Calculated properties

formula, symmetry, functional, lowest optical-branch frequency at the BZ center (negative for an imaginary mode) [cm^-1]
monoclinic Ag2 Hg1 S1 Si1 Te3, "Cm, No. 8", HSE06, 27.58